Crystal  Case  Functional  Remark  Transition-state energy for polarization switching, relative to the initial polar state [meV per formula unit]
Sc-doped polar orthorhombic Hf<sub>0.75</sub>Zr<sub>0.25</sub>O<sub>2</sub> (Pca2₁) with Sc on 6.25% of cation sites and charge-compensating vacancies on 1.56% of O sites  stress-free, one SQS (Hf<sub>23</sub>Zr<sub>7</sub>Sc<sub>2</sub>O<sub>63</sub>), homogeneous switching, polar layers become spacers and spacers become polar  r2SCAN  not checked against measurements; another path to the same state is lower  76.6